Simulation summary

Crystal  Symmetry  Case  experiment  Method  Result
CoCu10Ni  I4/mmm  using the Ir10CoNi cell parameters  -  PBEsol  wavenumber of the lowest-lying optical phonon at the Brillouin zone centre (negative if imaginary) 65.30 cm-1
BeO  Pm-3n  15 GPa  BeO (P63mc) at ambient pressure: thermal conductivity = 272 W/(m K) (300 K, 99.5% BeO)  r2SCAN  wavenumber of the lowest-lying optical phonon at the Brillouin zone centre (negative if imaginary) 319.4 cm-1; average lattice thermal conductivity at 300 K 71.06 W/mK; isotropic average of the lattice thermal conductivity tensor at 300 K in the absence of isotopic disorder 71.23 W/mK
Br2Cl4Cs2Se  I4/mmm  -  -  PET-OMat-S+D3(BJ) (machine-learned potential)  wavenumber of the lowest-lying optical phonon at the Brillouin zone centre (negative if imaginary) 39.83 cm-1
In3AsSb2  P-4m2  -  -  PBEsol  wavenumber of the lowest-lying optical phonon at the Brillouin zone centre (negative if imaginary) 31.24 cm-1; average lattice thermal conductivity at 300 K 8.538 W/mK; lattice contribution to the thermal conductivity normal to the c axis at 300 K 9.342 W/mK; κL,c(300 K) 6.932 W/mK; isotropic average of the lattice thermal conductivity tensor at 300 K in the absence of isotopic disorder 8.566 W/mK
Al2InN4Sc  C2/m  2 GPa  -  PBEsol  wavenumber of the lowest-lying optical phonon at the Brillouin zone centre (negative if imaginary) 165.8 cm-1; average lattice thermal conductivity at 300 K 13.32 W/mK; isotropic average of the lattice thermal conductivity tensor at 300 K in the absence of isotopic disorder 13.33 W/mK
K2MgTe4Ti  I-42m  -  -  r2SCAN  wavenumber of the lowest-lying optical phonon at the Brillouin zone centre (negative if imaginary) 51.87 cm-1
Cu2SnTi  I4/mmm  -  -  PBEsol  wavenumber of the lowest-lying optical phonon at the Brillouin zone centre (negative if imaginary) 106.8 cm-1
HgMgO2  R-3m  -  -  r2SCAN  wavenumber of the lowest-lying optical phonon at the Brillouin zone centre (negative if imaginary) 134.5 cm-1; average lattice thermal conductivity at 300 K 22.52 W/mK; lattice contribution to the thermal conductivity normal to the c axis at 300 K 18.73 W/mK; κL,c(300 K) 30.08 W/mK; isotropic average of the lattice thermal conductivity tensor at 300 K in the absence of isotopic disorder 23.05 W/mK